At the r²SCAN+rVV10 level, BAsO$_3$ (P2$_1$/c, no. 14) shows a c$_v$ at 298 K of 0.585 kJ/(kg K).
At the DFT (r2SCAN) level, Cu$_2$ZnGeSe$_2$S$_2$ (Fmm2, no. 42) shows a c$_v$ at 298 K of 0.379 kJ/(kg K).